Relaxed structures from a DFT study of CH3CH2O adsorbed on Mo(110) precovered with 1.8 CH2CHCHCH2 per nm²

They can include metastable forms and reference structures, such as a clean host or a free molecule. Learned potentials proposed many of the starting structures, and made any amorphous part.

A slab (C10H17Mo64O), relaxed in rev-vdW-DF2 with the first 32 atoms held:
92
Lattice="10.9074 0 0 -3.6358 10.2836 0 0 0 25" pbc="T T F"
Mo 0 0 6
Mo 2.727 0 6
Mo 5.454 0 6
Mo 8.181 0 6
Mo -0.909 2.571 6
Mo 1.818 2.571 6
Mo 4.545 2.571 6
Mo 7.272 2.571 6
Mo -1.818 5.142 6
Mo 0.909 5.142 6
Mo 3.636 5.142 6
Mo 6.363 5.142 6
Mo -2.727 7.713 6
Mo 0 7.713 6
Mo 2.727 7.713 6
Mo 5.454 7.713 6
Mo 0.909 1.285 8.226
Mo 3.636 1.285 8.226
Mo 6.363 1.285 8.226
Mo 9.089 1.285 8.226
Mo 0 3.856 8.226
Mo 2.727 3.856 8.226
Mo 5.454 3.856 8.226
Mo 8.181 3.856 8.226
Mo -0.909 6.427 8.226
Mo 1.818 6.427 8.226
Mo 4.545 6.427 8.226
Mo 7.272 6.427 8.226
Mo -1.818 8.998 8.226
Mo 0.909 8.998 8.226
Mo 3.636 8.998 8.226
Mo 6.363 8.998 8.226
Mo -0.906 2.565 10.433
Mo 1.833 2.601 10.445
Mo -2.692 7.703 10.448
Mo 2.734 7.731 10.416
Mo 5.461 7.674 10.444
Mo 0.001 0.011 10.452
Mo 2.726 0.006 10.463
Mo 5.461 0.014 10.472
Mo 4.53 2.57 10.469
Mo 7.272 2.562 10.491
Mo -1.818 5.14 10.469
Mo 0.92 5.132 10.475
Mo 6.369 5.132 10.465
Mo 3.643 5.159 10.492
Mo 0.012 7.714 10.496
Mo 4.546 10.267 10.452
Mo 6.432 8.903 12.53
Mo 0.911 1.183 12.605
Mo 3.66 1.277 12.608
Mo 6.332 1.338 12.65
Mo -0.029 3.791 12.582
Mo 8.25 3.808 12.614
Mo 4.527 6.467 12.604
Mo 0.861 9.025 12.636
Mo 3.695 9 12.589
Mo 9.062 1.242 12.706
Mo 2.663 3.825 12.725
Mo 5.483 3.849 12.658
Mo 7.307 6.363 12.657
Mo -0.949 6.45 12.669
Mo 1.845 6.459 12.689
Mo -1.773 9 12.716
O 5.803 5.55 14.069
C 7.734 0.376 14.42
C 6.54 10.259 14.412
H 6.22 9.137 14.485
C 0.737 0.133 14.59
C 1.301 3.848 14.571
C 0.827 6.34 14.587
C 1.401 7.693 14.584
H 3.952 9.538 14.615
H 0.174 3.729 14.684
C 9.085 0.817 14.849
C 1.75 5.223 14.771
H -0.266 6.198 14.822
H 0.636 8.492 14.779
H 6.911 0.919 14.939
H -2.426 9.436 14.873
H 1.767 3.079 15.2
H 2.3 7.852 15.194
H 1.088 0.877 15.326
H 2.614 5.398 15.421
C 5.747 5.592 15.514
H 9.216 1.614 15.585
H 6.92 3.8 15.798
H 4.79 5.133 15.818
H 7.873 5.312 15.797
H 5.742 6.656 15.81
C 6.924 4.854 16.117
H 6.867 4.889 17.216

A slab (C10H17Mo64O), relaxed in rev-vdW-DF2 with the first 32 atoms held:
92
Lattice="10.9074 0 0 -3.6358 10.2836 0 0 0 25" pbc="T T F"
Mo 0 0 6
Mo 2.727 0 6
Mo 5.454 0 6
Mo 8.181 0 6
Mo -0.909 2.571 6
Mo 1.818 2.571 6
Mo 4.545 2.571 6
Mo 7.272 2.571 6
Mo -1.818 5.142 6
Mo 0.909 5.142 6
Mo 3.636 5.142 6
Mo 6.363 5.142 6
Mo -2.727 7.713 6
Mo 0 7.713 6
Mo 2.727 7.713 6
Mo 5.454 7.713 6
Mo 0.909 1.285 8.226
Mo 3.636 1.285 8.226
Mo 6.363 1.285 8.226
Mo 9.089 1.285 8.226
Mo 0 3.856 8.226
Mo 2.727 3.856 8.226
Mo 5.454 3.856 8.226
Mo 8.181 3.856 8.226
Mo -0.909 6.427 8.226
Mo 1.818 6.427 8.226
Mo 4.545 6.427 8.226
Mo 7.272 6.427 8.226
Mo -1.818 8.998 8.226
Mo 0.909 8.998 8.226
Mo 3.636 8.998 8.226
Mo 6.363 8.998 8.226
Mo 2.742 0.013 10.415
Mo 1.778 2.564 10.443
Mo 4.53 2.566 10.45
Mo 6.356 5.144 10.433
Mo 0.885 5.17 10.45
Mo 5.476 7.737 10.445
Mo 0.014 0.013 10.492
Mo 5.464 0.011 10.471
Mo 7.262 2.568 10.489
Mo 9.986 2.574 10.468
Mo 3.645 5.147 10.45
Mo 9.088 5.142 10.471
Mo -0.003 7.725 10.495
Mo 2.732 7.714 10.463
Mo 8.168 7.72 10.476
Mo 4.549 10.269 10.469
Mo 2.615 3.891 12.52
Mo 0.958 1.278 12.607
Mo 3.619 1.343 12.587
Mo 6.422 1.276 12.649
Mo 8.112 3.906 12.614
Mo 4.447 6.394 12.605
Mo 7.219 6.378 12.583
Mo 0.949 8.963 12.637
Mo 3.619 9.02 12.607
Mo 9.073 1.317 12.654
Mo 5.424 3.817 12.704
Mo -0.08 3.864 12.666
Mo -0.874 6.395 12.673
Mo 1.802 6.47 12.715
Mo 6.353 8.927 12.724
Mo -1.797 9.034 12.69
O -0.347 2.156 14.074
C 5.047 2.277 14.417
C 3.857 4.447 14.407
H 2.911 3.772 14.468
H 4.039 1.763 14.61
C 3.514 5.883 14.59
C 6.829 7.655 14.571
C -1.573 8.038 14.592
C -0.485 9.026 14.587
H 7.095 6.555 14.686
C 5.01 3.696 14.847
H -1.348 6.961 14.83
C -2.934 8.54 14.77
H 0.52 8.568 14.783
H 5.832 1.682 14.937
H 2.43 6.001 14.87
H 5.947 7.836 15.199
H -0.632 9.929 15.194
H 4.096 6.46 15.329
H -3.058 9.413 15.422
C -0.435 2.072 15.517
H 5.719 4.086 15.583
H 10.267 1.016 15.768
H 9.597 2.673 15.817
H 1.7 1.975 15.869
H 1.013 3.624 15.933
C 0.828 2.569 16.186
H 0.725 2.483 17.278

A slab (C10H17Mo64O), relaxed in rev-vdW-DF2 with the first 32 atoms held:
92
Lattice="10.9074 0 0 -3.6358 10.2836 0 0 0 25" pbc="T T F"
Mo 0 0 6
Mo 2.727 0 6
Mo 5.454 0 6
Mo 8.181 0 6
Mo -0.909 2.571 6
Mo 1.818 2.571 6
Mo 4.545 2.571 6
Mo 7.272 2.571 6
Mo -1.818 5.142 6
Mo 0.909 5.142 6
Mo 3.636 5.142 6
Mo 6.363 5.142 6
Mo -2.727 7.713 6
Mo 0 7.713 6
Mo 2.727 7.713 6
Mo 5.454 7.713 6
Mo 0.909 1.285 8.226
Mo 3.636 1.285 8.226
Mo 6.363 1.285 8.226
Mo 9.089 1.285 8.226
Mo 0 3.856 8.226
Mo 2.727 3.856 8.226
Mo 5.454 3.856 8.226
Mo 8.181 3.856 8.226
Mo -0.909 6.427 8.226
Mo 1.818 6.427 8.226
Mo 4.545 6.427 8.226
Mo 7.272 6.427 8.226
Mo -1.818 8.998 8.226
Mo 0.909 8.998 8.226
Mo 3.636 8.998 8.226
Mo 6.363 8.998 8.226
Mo 7.261 2.564 10.426
Mo -2.715 7.718 10.441
Mo -0.004 7.719 10.404
Mo 4.536 10.276 10.447
Mo 5.477 0.002 10.472
Mo -0.908 2.571 10.485
Mo 1.813 2.581 10.499
Mo 4.54 2.563 10.451
Mo 0.912 5.15 10.464
Mo 3.648 5.14 10.467
Mo 6.358 5.131 10.453
Mo -1.808 5.158 10.464
Mo 2.715 7.708 10.472
Mo 5.446 7.721 10.498
Mo -0.889 10.269 10.465
Mo 7.267 10.283 10.46
Mo 8.175 3.828 12.537
Mo 1.012 1.242 12.635
Mo 6.419 1.329 12.573
Mo 9.147 1.332 12.616
Mo 2.735 3.877 12.623
Mo 5.441 3.907 12.648
Mo -0.893 6.339 12.604
Mo 1.871 6.375 12.597
Mo 4.52 6.478 12.642
Mo -1.854 9.03 12.624
Mo 6.372 9.012 12.593
Mo 3.625 1.295 12.653
Mo 7.243 6.42 12.706
Mo 0.885 8.972 12.666
Mo 0.036 3.896 12.787
Mo 3.616 9.069 12.76
O -0.291 2.052 14.099
C 8.335 5.166 14.426
C 5.892 5.565 14.436
H 8.024 4.041 14.502
C 6.791 0.1 14.586
C -1.113 5.352 14.629
C -0.414 8.951 14.572
C 0.657 9.956 14.571
H 6.489 1.193 14.678
H 5.722 4.446 14.654
H 4.058 0.749 14.812
H -1.429 9.391 14.765
C 2.026 9.473 14.76
C 7.241 6.005 14.855
H 5.076 6.123 14.946
H -0.62 4.419 14.98
H -0.247 8.062 15.192
H 4.023 10.236 15.24
H -0.803 6.145 15.33
H 2.158 8.595 15.402
C -0.328 1.825 15.529
H 7.375 6.816 15.574
H 10.376 0.75 15.675
H 1.807 1.635 15.813
H 9.72 2.399 15.922
H 1.198 3.293 16.012
C 0.967 2.233 16.198
H 0.885 2.076 17.285

A slab (C10H17Mo64O), relaxed in rev-vdW-DF2 with the first 32 atoms held:
92
Lattice="10.9074 0 0 -3.6358 10.2836 0 0 0 25" pbc="T T F"
Mo 0 0 6
Mo 2.727 0 6
Mo 5.454 0 6
Mo 8.181 0 6
Mo -0.909 2.571 6
Mo 1.818 2.571 6
Mo 4.545 2.571 6
Mo 7.272 2.571 6
Mo -1.818 5.142 6
Mo 0.909 5.142 6
Mo 3.636 5.142 6
Mo 6.363 5.142 6
Mo -2.727 7.713 6
Mo 0 7.713 6
Mo 2.727 7.713 6
Mo 5.454 7.713 6
Mo 0.909 1.285 8.226
Mo 3.636 1.285 8.226
Mo 6.363 1.285 8.226
Mo 9.089 1.285 8.226
Mo 0 3.856 8.226
Mo 2.727 3.856 8.226
Mo 5.454 3.856 8.226
Mo 8.181 3.856 8.226
Mo -0.909 6.427 8.226
Mo 1.818 6.427 8.226
Mo 4.545 6.427 8.226
Mo 7.272 6.427 8.226
Mo -1.818 8.998 8.226
Mo 0.909 8.998 8.226
Mo 3.636 8.998 8.226
Mo 6.363 8.998 8.226
Mo -0.901 2.572 10.432
Mo 1.831 2.6 10.446
Mo -2.699 7.704 10.441
Mo 2.712 7.715 10.441
Mo -0.002 0.016 10.455
Mo 2.731 0.008 10.468
Mo 5.46 0.008 10.476
Mo 4.538 2.568 10.463
Mo 7.273 2.562 10.49
Mo -1.817 5.137 10.461
Mo 0.903 5.138 10.469
Mo 6.368 5.133 10.467
Mo 3.653 5.153 10.484
Mo 0.006 7.715 10.481
Mo 5.45 7.681 10.455
Mo 4.54 10.269 10.451
Mo 6.421 8.92 12.535
Mo 0.905 1.218 12.609
Mo 3.665 1.271 12.616
Mo 6.336 1.344 12.649
Mo -0.012 3.842 12.61
Mo 8.273 3.825 12.607
Mo 7.332 6.376 12.646
Mo -0.943 6.504 12.643
Mo 4.527 6.49 12.6
Mo 0.87 9.028 12.633
Mo 3.664 9.023 12.619
Mo 9.065 1.249 12.707
Mo 2.666 3.788 12.682
Mo 5.49 3.855 12.656
Mo 1.892 6.436 12.684
Mo -1.818 9.054 12.693
O 5.817 5.583 14.065
C 7.724 0.402 14.43
C 6.526 10.263 14.422
C 0.619 7.125 14.472
H 6.201 9.145 14.497
C 0.725 0.137 14.588
C 1.323 3.94 14.595
H 3.915 9.565 14.631
H 0.222 4.165 14.717
H -0.357 6.616 14.741
C 2.174 5.097 14.841
H 0.558 8.185 14.819
C 9.078 0.83 14.855
H 6.91 0.956 14.949
C 1.845 6.48 14.928
H -2.433 9.446 14.88
H 1.58 3.057 15.192
H 1.081 0.892 15.311
H 3.158 4.857 15.26
H 2.601 7.125 15.382
C 5.889 5.694 15.505
H 9.218 1.632 15.584
H 7.977 5.144 15.642
H 6.046 6.762 15.741
H 6.837 3.774 15.8
H 4.915 5.385 15.921
C 7.005 4.832 16.059
H 7.044 4.926 17.155

A slab (C8H12Mo64), relaxed in rev-vdW-DF2 with the first 32 atoms held:
84
Lattice="10.9074 0 0 -3.6358 10.2836 0 0 0 25" pbc="T T F"
Mo 0 0 6
Mo 2.727 0 6
Mo 5.454 0 6
Mo 8.181 0 6
Mo -0.909 2.571 6
Mo 1.818 2.571 6
Mo 4.545 2.571 6
Mo 7.272 2.571 6
Mo -1.818 5.142 6
Mo 0.909 5.142 6
Mo 3.636 5.142 6
Mo 6.363 5.142 6
Mo -2.727 7.713 6
Mo 0 7.713 6
Mo 2.727 7.713 6
Mo 5.454 7.713 6
Mo 0.909 1.285 8.226
Mo 3.636 1.285 8.226
Mo 6.363 1.285 8.226
Mo 9.089 1.285 8.226
Mo 0 3.856 8.226
Mo 2.727 3.856 8.226
Mo 5.454 3.856 8.226
Mo 8.181 3.856 8.226
Mo -0.909 6.427 8.226
Mo 1.818 6.427 8.226
Mo 4.545 6.427 8.226
Mo 7.272 6.427 8.226
Mo -1.818 8.998 8.226
Mo 0.909 8.998 8.226
Mo 3.636 8.998 8.226
Mo 6.363 8.998 8.226
Mo -0.907 2.565 10.439
Mo 1.833 2.604 10.444
Mo 2.735 7.732 10.421
Mo 5.454 7.678 10.435
Mo 0 0.012 10.452
Mo 2.722 0.006 10.462
Mo 5.457 0.016 10.468
Mo 4.525 2.583 10.481
Mo 7.281 2.562 10.485
Mo 0.917 5.129 10.479
Mo 6.372 5.13 10.45
Mo 9.087 5.135 10.467
Mo 3.639 5.165 10.477
Mo -2.71 7.7 10.463
Mo 0.009 7.715 10.494
Mo 4.545 10.269 10.457
Mo 6.415 8.899 12.542
Mo 0.903 1.196 12.603
Mo 3.656 1.276 12.607
Mo 6.336 1.313 12.641
Mo -0.035 3.802 12.578
Mo 5.454 3.857 12.607
Mo 8.159 3.864 12.619
Mo 4.596 6.402 12.581
Mo 7.307 6.401 12.626
Mo 0.858 9.028 12.641
Mo 3.679 9.007 12.582
Mo 9.062 1.251 12.698
Mo -0.926 6.455 12.662
Mo 1.844 6.459 12.68
Mo -1.771 9.012 12.717
Mo 2.664 3.863 12.754
C 7.729 0.384 14.42
C 6.535 10.265 14.413
H 6.215 9.147 14.5
C 0.732 0.144 14.589
C 1.294 3.851 14.582
C 0.852 6.351 14.592
C 1.434 7.699 14.582
H 3.955 9.547 14.615
H 0.165 3.751 14.681
C 9.079 0.828 14.841
C 1.764 5.22 14.768
H -0.238 6.215 14.833
H 0.678 8.503 14.788
H 6.908 0.925 14.942
H -2.428 9.451 14.88
H 1.743 3.082 15.222
H 2.342 7.852 15.178
H 1.08 0.893 15.321
H 2.644 5.384 15.399
H 9.209 1.635 15.567
